{"formula": "Mo2Ru2Nb3", "sg": "R-3m", "xc": "HSE06", "electronic DOS in a window of about ±0.2 eV centered on the Fermi energy [states/eV per atom]": 0.611, "G_Hill [GPa]": 106.4, "isotropic Young's modulus in the Voigt–Reuss–Hill (VRH) scheme [GPa]": 279.7, "C11 [GPa]": 387.9, "C12 [GPa]": 180.9, "C13 [GPa]": 185.6}
{"formula": "Al3Ru4Nb", "sg": "P4/mmm", "xc": "PBEsol", "electronic DOS in a window of about ±0.2 eV centered on the Fermi energy [states/eV per atom]": 0.549, "G_Hill [GPa]": 115.0, "isotropic Young's modulus in the Voigt–Reuss–Hill (VRH) scheme [GPa]": 296.3, "C11 [GPa]": 395.2, "C12 [GPa]": 146.0, "C13 [GPa]": 157.1}
{"formula": "PS2", "sg": "P-3m1", "xc": "HSE06+D3(BJ)", "electronic DOS in a window of about ±0.2 eV centered on the Fermi energy [states/eV per atom]": 0.250, "average Fermi velocity [10⁵ m/s]": 8.389}
{"formula": "Sc3Ni2Zn", "sg": "P4/mmm", "xc": "LDA (VWN)+SOC", "electronic DOS in a window of about ±0.2 eV centered on the Fermi energy [states/eV per atom]": 0.697}
{"formula": "FeIrCaGe2", "sg": "I-4m2", "xc": "PBEsol", "electronic DOS in a window of about ±0.2 eV centered on the Fermi energy [states/eV per atom]": 0.708, "spin polarization near the Fermi level [%]": -52.84, "maximum spin magnetic moment on a single atom [μB]": 0.889, "E_MCA (positive: easy axis, negative: easy plane) [meV atom⁻¹]": -0.178, "volumetric magnetocrystalline anisotropy Kmc (positive for easy axis, negative for easy plane) [MJ/m³]": -1.681, "orbital magnetic moment of the most magnetic element [μB]": -0.002}
{"formula": "Pd5Cu", "sg": "P4/mmm", "case": "on the lattice of Pd5Ag", "xc": "r2SCAN", "electronic DOS in a window of about ±0.2 eV centered on the Fermi energy [states/eV per atom]": 1.765}
{"formula": "Pr2O2Te", "sg": "P-3m1", "xc": "PBEsol", "electronic DOS in a window of about ±0.2 eV centered on the Fermi energy [states/eV per atom]": 2.579, "spin polarization near the Fermi level [%]": 100, "maximum spin magnetic moment on a single atom [μB]": 1.866}
{"formula": "GaCd8Si", "sg": "P1", "xc": "PBEsol", "remark": "doubtful", "electronic DOS in a window of about ±0.2 eV centered on the Fermi energy [states/eV per atom]": 0.303}
{"formula": "Al5Ag3", "sg": "Cm", "case": "(001) biaxial strain, ε = +2%", "xc": "PBEsol", "electronic DOS in a window of about ±0.2 eV centered on the Fermi energy [states/eV per atom]": 0.287, "strain energy [meV atom⁻¹]": 6.189, "average in-plane normal stress (+ tensile, − compressive) [GPa]": 2.677}
{"formula": "Hf3IrAu2Al3", "sg": "P-62m", "case": "at 8 GPa", "xc": "SCAN", "electronic DOS in a window of about ±0.2 eV centered on the Fermi energy [states/eV per atom]": 0.422}
{"formula": "HfCoGe2", "sg": "P4/nmm", "xc": "HSEsol", "electronic DOS in a window of about ±0.2 eV centered on the Fermi energy [states/eV per atom]": 0.292}
{"formula": "HgZnAg2Pd4", "sg": "P4/mmm", "xc": "PBEsol", "electronic DOS in a window of about ±0.2 eV centered on the Fermi energy [states/eV per atom]": 0.261, "G_Hill [GPa]": 40.78, "isotropic Young's modulus in the Voigt–Reuss–Hill (VRH) scheme [GPa]": 112.4, "C11 [GPa]": 209.2, "C12 [GPa]": 101.0, "C13 [GPa]": 150.4}
{"formula": "BiY", "sg": "Pm-3m", "xc": "r2SCAN", "electronic DOS in a window of about ±0.2 eV centered on the Fermi energy [states/eV per atom]": 0.797}
{"formula": "Al3Ni3RuTi", "sg": "Amm2", "xc": "MS0", "electronic DOS in a window of about ±0.2 eV centered on the Fermi energy [states/eV per atom]": 0.611}
{"formula": "alpha-HgNa", "xc": "rSCAN", "electronic DOS in a window of about ±0.2 eV centered on the Fermi energy [states/eV per atom]": 0.352}
{"formula": "FeRuBi2O6", "sg": "P4/mmm", "xc": "r2SCAN", "electronic DOS in a window of about ±0.2 eV centered on the Fermi energy [states/eV per atom]": 0.232, "spin polarization near the Fermi level [%]": -70.37, "maximum spin magnetic moment on a single atom [μB]": 4.002}
{"formula": "SnAl2BaO6", "sg": "P4/mmm", "case": "at 8 GPa", "xc": "LDA", "electronic DOS in a window of about ±0.2 eV centered on the Fermi energy [states/eV per atom]": 0.188}
{"formula": "CuO", "sg": "P4_2/mmc", "xc": "r2SCAN", "electronic DOS in a window of about ±0.2 eV centered on the Fermi energy [states/eV per atom]": 0.538, "average Fermi velocity [10⁵ m/s]": 3.069}
{"formula": "ZnFe6Si", "sg": "P-6m2", "xc": "MS2", "electronic DOS in a window of about ±0.2 eV centered on the Fermi energy [states/eV per atom]": 0.738, "spin polarization near the Fermi level [%]": -22.92, "maximum spin magnetic moment on a single atom [μB]": 2.243}
{"formula": "ordered SnSe1.5Te0.5", "sg": "P3m1", "xc": "rev-vdW-DF2", "electronic DOS in a window of about ±0.2 eV centered on the Fermi energy [states/eV per atom]": 0.524}
{"formula": "NiIrBa2O6", "sg": "Fm-3m", "xc": "LDA", "electronic DOS in a window of about ±0.2 eV centered on the Fermi energy [states/eV per atom]": 0.574, "spin polarization near the Fermi level [%]": 23.35, "maximum spin magnetic moment on a single atom [μB]": 1.613}
{"formula": "V5MnFe4", "sg": "P4/mmm", "xc": "PBEsol", "electronic DOS in a window of about ±0.2 eV centered on the Fermi energy [states/eV per atom]": 1.193, "maximum spin magnetic moment on a single atom [μB]": 0.932, "E_MCA (positive: easy axis, negative: easy plane) [meV atom⁻¹]": 0.000, "volumetric magnetocrystalline anisotropy Kmc (positive for easy axis, negative for easy plane) [MJ/m³]": 0.006, "orbital magnetic moment of the most magnetic element [μB]": 0.013, "G_Hill [GPa]": 76.09}
{"formula": "ZnMgPb2Te4", "sg": "Pmmm", "xc": "HSEsol", "electronic DOS in a window of about ±0.2 eV centered on the Fermi energy [states/eV per atom]": 0.150}
{"formula": "IrSrBa2Se6", "sg": "Fm-3m", "xc": "LDA", "electronic DOS in a window of about ±0.2 eV centered on the Fermi energy [states/eV per atom]": 1.341}
{"formula": "AgNiSrSi", "sg": "R3m", "case": "cell parameters taken from SrNiCuSi", "xc": "r2SCAN", "electronic DOS in a window of about ±0.2 eV centered on the Fermi energy [states/eV per atom]": 0.431, "average Fermi velocity [10⁵ m/s]": 6.059}
{"formula": "La5SbBi4", "sg": "I4/m", "xc": "vdW-DF3-opt1", "electronic DOS in a window of about ±0.2 eV centered on the Fermi energy [states/eV per atom]": 0.131}
{"formula": "InScBi", "sg": "P4/nmm", "case": "on the lattice of MgScBi", "xc": "HSE06", "electronic DOS in a window of about ±0.2 eV centered on the Fermi energy [states/eV per atom]": 0.559}
{"formula": "Co3Re", "sg": "P6_3/mmc", "case": "cell parameters taken from ReIr3", "xc": "LDA", "remark": "doubtful", "electronic DOS in a window of about ±0.2 eV centered on the Fermi energy [states/eV per atom]": 1.247}
{"formula": "MoTi2Ge2Si4", "sg": "C222", "case": "(100) biaxial strain, ε = -1.5%", "xc": "PBEsol", "electronic DOS in a window of about ±0.2 eV centered on the Fermi energy [states/eV per atom]": 0.285, "strain energy [meV atom⁻¹]": 8.836, "average in-plane normal stress (+ tensile, − compressive) [GPa]": -6.861}
{"formula": "Sn6AuCo", "sg": "R-3", "xc": "PBEsol", "electronic DOS in a window of about ±0.2 eV centered on the Fermi energy [states/eV per atom]": 0.538}
{"formula": "GaSe", "sg": "P6_3/mmc", "xc": "LDA", "electronic DOS in a window of about ±0.2 eV centered on the Fermi energy [states/eV per atom]": 0.401, "average Fermi velocity [10⁵ m/s]": 6.677}
{"formula": "bcc W", "xc": "PBEsol+SOC", "electronic DOS in a window of about ±0.2 eV centered on the Fermi energy [states/eV per atom]": 0.411, "average Fermi velocity [10⁵ m/s]": 7.673}